Experimentally, BaO3Sn (Pm-3m) has a = 4.117 Å (cubic). SCAN gives cubic BaO3Sn a unit-cell parameter a of 4.128 angstrom.